DFT results

With optB88-vdW//rev-vdW-DF2, we obtain for CO2 on O-precovered Ru(10-15) (8.9 O/nm²) (cell cross-section 1.35 nm^2) (remark: the same calculation in rev-vdW-DF2 missed its lab check on clean surfaces; the search may have missed a lower arrangement of the layer; it binds differently on the clean surface) a shift in adsorption energy vs. the clean surface (positive if weaker) of 0.71 eV.
With r²SCAN+rVV10//rev-vdW-DF2, we obtain for Rh(acac)(CO)2 adsorbed on Rh(111) precovered with 10.2 Si per nm² (1.57 nm² cell, acac: acetylacetonate) (remark: the same calculation in rev-vdW-DF2 missed its lab check on clean surfaces; the slab's lower magnetic state isn't used; it binds differently on the clean surface) a shift in adsorption energy vs. the clean surface (positive if weaker) of 0.26 eV.
With optB88-vdW//rev-vdW-DF2, we obtain for atomic H coadsorbed with 2.9 preadsorbed (CH3)3CN per nm² on Mo(110) (cell cross-section 1.75 nm^2) (remark: the same calculation in rev-vdW-DF2 missed its lab check on clean surfaces; the clean surface's cell may differ in width) a shift in adsorption energy vs. the clean surface (positive if weaker) of -0.06 eV.
Calculations on HCl adsorbed on Si-terminated CoSi2(111) precovered with 2.0 Co(Cp) per nm² (cell cross-section 1.49 nm^2) with r²SCAN+rVV10//rev-vdW-DF2 (remark: the same calculation in rev-vdW-DF2 missed its lab check on clean surfaces; the clean surface's cell may differ in width) yield a shift in adsorption energy vs. the clean surface (positive if weaker) of -0.43 eV.
With optB88-vdW//rev-vdW-DF2, we obtain for SiH2Cl2 adsorbed on Si-terminated C54-TiSi2(111) precovered with 8.8 Br per nm² (1.36 nm² cell) (remark: the same calculation in rev-vdW-DF2 missed its lab check on clean surfaces; the surface itself rearranges; the layer rearranges into a lower form than its reference; an adsorbed state may be short-lived; the search may have missed a lower arrangement of the layer; may include a further rebuilding of the surface; the layer is metastable; it binds differently on the clean surface) a shift in adsorption energy vs. the clean surface (positive if weaker) of 0.00 eV.
Calculations on Al(acac)(CH3) adsorbed on Al-terminated θ-CuAl2(001) precovered with 10.9 O per nm² (1.46 nm² cell, acac: acetylacetonate) with r²SCAN+rVV10//rev-vdW-DF2 (remark: the same calculation in rev-vdW-DF2 missed its lab check on clean surfaces; the surface itself rearranges; the layer rearranges into a lower form than its reference; the layer has a lower arrangement that the search missed; may include a further rebuilding of the surface; it binds differently on the clean surface) yield a shift in adsorption energy vs. the clean surface (positive if weaker) of -0.09 eV.
With rev-vdW-DF2, we obtain for CO2 adsorbed on Ir(111) precovered with 13.6 F per nm² (1.03 nm² cell) (remark: this method missed its lab check on clean surfaces; it binds differently on the clean surface) a shift in adsorption energy vs. the clean surface (positive if weaker) of -0.58 eV.
With r²SCAN+rVV10//rev-vdW-DF2, we obtain for Al(CH3)3 adsorbed on Al/Ni-terminated NiAl(110) precovered with 1.8 (Cp) per nm² (1.64 nm² cell) (remark: the same calculation in rev-vdW-DF2 missed its lab check on clean surfaces; the clean surface's cell may differ in width) a shift in adsorption energy vs. the clean surface (positive if weaker) of 0.25 eV.
Calculations on atomic H adsorbed on Ni/Si-terminated NiSi(111) precovered with 1.9 acac per nm² (1.54 nm² cell, acac: acetylacetonate) with RPBE//rev-vdW-DF2 (remark: the same calculation in rev-vdW-DF2 missed its lab check on clean surfaces; the clean surface's cell may differ in width) yield a shift in adsorption energy vs. the clean surface (positive if weaker) of 0.03 eV.
Calculations on MoO2Cl2 adsorbed on the silicon-terminated (112) face of tetragonal MoSi2 already covered with 12.1 oxygen atoms per square nanometer (cell cross-section 1.24 nm^2) with rev-vdW-DF2 (remark: this method missed its lab check on clean surfaces; the surface itself rearranges; an adsorbed state may be short-lived; it may split as it lands; the layer has a lower arrangement that the search missed; may include a further rebuilding of the surface; it binds differently on the clean surface) yield a shift in adsorption energy vs. the clean surface (positive if weaker) of 1.59 eV.